Calculated properties

Crystal	System	Functional	Remark	Result
clean amorphous InGaZnO4 surface	surface In atom (bonded to 3 O, and to C of the adsorbate; 0.6 Å below the adsorbate-free surface's top heavy atom) beside reacted InEt3 (split into C4H10In (on O) and C2H5 (on In)), at a coverage of 0.86/nm²	HSE06 ΔSCF on r²SCAN+rVV10 geometries	its lab check passed, but had no case like this; one small patch, and a learned potential made the glass; its calibration, in a metal, may not carry over; other products may be lower	In 3d5/2 core ionization energy (relative to the vacuum level of the surface with no adsorbate, calibrated using one experimental peak) 450.44 eV
β-Si3N4(0001) with 6.0 NH2 and 6.0 NH per nm²	In atom (in C2H6In; bonded to 2 C, and to 2 N of the surface) of the adsorbed product of the step N-H* + InMe3 → N-InMe2* + CH4, coverage 0.67 per nm²	PBEsol ΔSCF on r²SCAN+rVV10 geometries	its lab check passed, but had no case like this; its calibration, in a metal, may not carry over; the product may have lower forms	In 3d5/2 core ionization energy (relative to the vacuum level of the surface with no adsorbate, calibrated using one experimental peak) 447.68 eV
amorphous SiO2 bearing 4.1 OH groups per square nanometer	In atom (bonded to 3 O of the surface) of the adsorbed product of the step O-H* + (O)2InMe* → (O)3In* + CH4 (earlier: InMe3 binds at O-H and loses Me as CH4, then the grafted group loses Me as CH4 to another O-H), at a coverage of 0.69/nm²	r²SCAN ΔSCF on r²SCAN+rVV10 geometries	its lab check passed, but had no case like this; one small patch, and a learned potential made the glass; the surface is metastable, as it has a lower form; its calibration, in a metal, may not carry over; the product may have lower forms	In 3d5/2 core ionization energy (relative to the vacuum level of the surface with no adsorbate, calibrated using one experimental peak) 452.29 eV
InP(110) (clean surface)	surface In atom (bonded to 3 P, and to N of the adsorbate; 0.1 Å below the adsorbate-free surface's top heavy atom; one of 2 alike) beside the adsorbed product of the step Hf(NMe2)4 → Hf(NMe2)3* + NMe2*, at a coverage of 0.68/nm²	r²SCAN ΔSCF on r²SCAN+rVV10 geometries	its lab check passed, but had no case like this; its calibration, in a metal, may not carry over; the product may have lower forms	In 3d5/2 core ionization energy (relative to the vacuum level of the surface with no adsorbate, calibrated using one experimental peak) 448.94 eV
hydroxylated α-Al2O3(0001) (15.3 bridging OH/nm²)	In atom (bonded to 3 C, and to O of the surface) of intact adsorbed InEt3, at a coverage of 0.73/nm²	PBEsol ΔSCF on r²SCAN+rVV10 geometries	its lab check passed, but had no case like this; its calibration, in a metal, may not carry over	In 3d5/2 core ionization energy (relative to the vacuum level of the surface with no adsorbate, calibrated using one experimental peak) 448.16 eV
C-type (bixbyite) In2O3(111) without adsorbates	surface In atom (bonded to 6 O; 0.8 Å below the surface's top heavy atom)	r²SCAN ΔSCF on r²SCAN+rVV10 geometries	its calibration, in a metal, may not carry over	In 3d5/2 core ionization energy (vacuum-level reference, calibrated using one measured peak) 448.85 eV
bare monoclinic-phase HfO2 (-111) substrate	In atom (bonded to 3 C, and to O of the surface) of intact adsorbed InMe3, at a coverage of 0.76/nm²	HSE06 ΔSCF on r²SCAN+rVV10 geometries	its lab check passed, but had no case like this; its calibration, in a metal, may not carry over	In 3d5/2 core ionization energy (relative to the vacuum level of the surface with no adsorbate, calibrated using one experimental peak) 449.10 eV
(2×2)-O/Ru(0001) (0.25 ML, hcp hollow)	In atom (bonded to 3 Cl, and to 3 Ru of the surface) of intact adsorbed InCl3, at a coverage of 0.99/nm²	r²SCAN ΔSCF on r²SCAN+rVV10 geometries	its lab check passed, but had no case like this; partly dissociated, with a bond stretched by over 18%; its calibration, in a metal, may not carry over; at best metastable, as a reacted form is lower	In 3d5/2 core-level binding energy (CLBE, Fermi-level reference, aligned to one measured peak) 444.24 eV
Si(100)-(2×1), with one NH2 and one H on each dimer, and every NH2 on the same side of the row	In atom (bonded to 3 C, and to N of the surface) of intact adsorbed InMe3, coverage 0.85 per nm²	PBEsol ΔSCF on r²SCAN+rVV10 geometries	its lab check passed, but had no case like this; its calibration, in a metal, may not carry over	In 3d5/2 core ionization energy (relative to the vacuum level of the surface with no adsorbate, calibrated using one experimental peak) 447.79 eV